With r²SCAN+rVV10, we obtain for Ca2SbI (R-3m) a calculated density of 4.00 g cm⁻³, a signed distance to the hull of all other phases (positive above) of 14 meV per atom and an E_coh per atom of 3.65 eV per atom.
With PBEsol, we obtain for CaNi2Si (Pmma) (remark: the magnetic order is undecided) a largest atom-resolved magnetic moment of 0.52 Bohr magnetons, a volume magnetization μ0M of 0.15 T, an absolute DOS spin polarization at EF of 60 % and an energy of the lowest non-ferromagnetic order relative to the ferromagnetic state of 0.0 meV per magnetic atom.
With r2SCAN, we obtain for Tb6Co2Ga (Immm) an atomic volume of 24.5 A^3/atom.
With r2SCAN, we obtain for CsCu2F7 (Pmc21) a calculated Eg (direct) of 1.56 eV.
Calculations on CsVMoCl6 (P3m1) with r²SCAN+U+rVV10 yield an atomic volume of 29.9 A^3/atom.
With HSE06, we obtain for β-yttrium sulfide fluoride a magnetic moment per atom of 0.00 μ_B/atom.
Calculations on SrBeGe2S6 (P1) with r2SCAN yield an ε∞ (r2SCAN) of 5.42.
Calculations on normal spinel magnesium indium oxide with PBEsol yield a ΔEf of -1.93 eV per atom.
With PBE, we obtain for LiAlSi2N4 (Pmn21) a calculated density of 3.07 g cm⁻³, a signed distance to the hull of all other phases (positive above) of 37 meV per atom and an E_coh per atom of 5.56 eV per atom.
With r2SCAN, we obtain for AgI (Pmmn) a ΔEf of -0.29 eV per atom. As measured, AgI (phase not stated) has a formation enthalpy of -62.38 kJ/mol (298 K).
With HSE06, we obtain for Fe2MoO4 (P4122) a calculated bandgap energy of 1.35 eV.
With r²SCAN+rVV10, we obtain for KNaPtTe2 (Pmmn) an atomic volume of 29.3 A^3/atom.